First-principles data

Formula & System & Theory & Remark & Result \\
\hline
a parallel bilayer of WS2 sliding from AbA BcB to AbA CaC stacking & at +4% biaxial strain, sites lettered from the bottom, anions in capitals & optB86b-vdW & not checked against measurements & max. interlayer shear stress 480 MPa \\
bilayer of GaSe-type GaInSe2 (Se-Ga-In-Se from the bottom) sliding from AbbA BccB to AbbA CaaC stacking & anion positions in capital letters, lowest atomic plane first & LDA & not checked against measurements & peak interlayer shear stress (out of AbbA BccB stacking) 358 MPa \\